Computed values

SiH2 adsorbate on a bare germanium (100) substrate, p(2×2) buckled-dimer surface, molecular adsorption, coverage 0.78 nm⁻² by r2SCAN+rVV10 => adsorbate charge state from Bader charge analysis (net charge, electron gain negative) 0.30 e, adsorption-induced vacuum level shift -0.12 eV
reaction Mo(N(CH3)2)3* → Mo(N(CH3)2)2* + N(CH3)2* on Si-terminated hexagonal MoSi2(10-11) by r2SCAN+rVV10//rev-vdW-DF2 (remark: the same calculation in rev-vdW-DF2 missed its lab check; the saddle has no imaginary mode on a rigid slab) => reaction barrier measured from the adsorbed reactant 0.12 eV
non-crystalline Al2O3 with 7.2 surface OH groups per square nanometer, GaCl3 adsorbed on a full inhibitor layer of (dimethylamino)trimethylsilane (bound by SiMe3(NMe2) + H* → SiC3H9* + C2H7N; 2.7 per nm²), at a gas pressure of 10 Pa, in a 1.11 nm² simulation cell by transition-state theory on ωB97M-V//r2SCAN+rVV10 (remark: not checked against measurements; one patch of a glass that a learned potential made; the slab has a lower form; with estimated vibrations) => log10 θ_eq of the intact molecule at 250 °C, neglecting reactions -0.2
PF3/IrSi(011), Si-terminated (axes b < a < c), surface cell area 1.57 nm² by r2SCAN+rVV10//rev-vdW-DF2 (remark: not checked against measurements; the surface itself rearranges; at best metastable in rev-vdW-DF2; a forced packing, past saturation; lies above a mixture of thinner and denser layers in rev-vdW-DF2) => mean energy of adsorption per adsorbed species at 5.7 nm⁻² (more negative = stronger binding, zero = unbound) -1.21 eV